Ti4PtPd3Si8 (titanium platinum palladium silicide) in Pm, [010], [001] shear strain component = +2.4% by GGA-PBE -> mean distance to the closest neighbouring atom 2.486 Å, smallest first-neighbour distance of platinum 2.439 Å, distance from platinum to the furthest atom in its first coordination sphere 2.705 Å
Pb4SnSe4Te in R3m, (0001)-plane biaxial strain: -0.75% by GFN1-xTB (tight binding) -> volume 26 Å3/atom